Al2GaMgZn in I4mm, Hg substituting for Al, 1 in 10; AM05 (remark: doubtful: it includes the strain energy of another functional's geometry); substitutional energy: 0.21 eV
Mg2Au9Zn in P4/mmm, Hg substituting for Au (site 1 of 4), 1 in 18; vdW-DF3-opt2 (remark: doubtful: it includes the strain energy of another functional's geometry); substitutional energy: 0.50 eV
2H-tungsten ditelluride in P63/mmc, Al substituting for W, 1 in 8; MACE-MPA-0 (machine-learned potential) (remark: doubtful: it includes the strain energy of another functional's geometry); substitutional energy: 0.66 eV
ordered Sn0.4Ge0.2Si0.4 in C2/m, In substituting for Ge, 1 in 6; rev-vdW-DF2 (remark: doubtful: it includes the strain energy of another functional's geometry); substitutional energy: 0.69 eV
PdP3 (palladium triphosphide) in Im-3, B substituting for P, 1 in 24; SevenNet-0 (machine-learned potential); substitutional energy: 0.88 eV
SnPtSe4 in P-3m1, W substituting for Sn, 1 in 4; DFT (LDA) (remark: doubtful: it includes the strain energy of another functional's geometry); substitutional energy: 0.22 eV
AlCoMn2 in F-43m, Sb substituting for Al, 1 in 8; MS0 (remark: doubtful: it includes the strain energy of another functional's geometry); substitutional energy: 0.68 eV
Mg2MnO3 in C2/m, In substituting for Mg, 1 in 8; DFT (r2SCAN) (remark: doubtful); substitutional energy: 5.34 eV
Ag2BiO3 in Pnn2, Br substituting for O (site 1 of 3), 1 in 12; DFT-PBEsol; substitutional energy: 0.38 eV
YRh3Cu2 in P6/mmm, La substituting for Y, 1 in 6; DFT-PBEsol; substitutional energy: -0.10 eV
Pd13Pt3 in Amm2, Au substituting for Pd (site 2 of 7), 1 in 26; hybrid DFT (HSE06); substitutional energy: -0.08 eV
Ag5Pd4 in C2/m, Cu substituting for Pd (next to 8 Ag and 4 Pd), 1 in 16; DFT-PBEsol; substitutional energy: 0.13 eV
CGe2Si3 in P3m1, Sb substituting for Ge (site 1 of 2), 1 in 8; r²SCAN+rVV10 (remark: doubtful: it includes the strain energy of another functional's geometry); substitutional energy: 1.22 eV
AlB2 (aluminum diboride) in P6/mmm, Ga substituting for B, 1 in 48; OFR2; substitutional energy: 3.10 eV
F3O4PSn3 in R3, As substituting for P, 1 in 4; hybrid DFT (HSE06); substitutional energy: 4.00 eV
orthorhombic lanthanum indate in Pnma, Rh substituting for In, 1 in 8; r²SCAN+rVV10 (remark: doubtful: it includes the strain energy of another functional's geometry); substitutional energy: 2.26 eV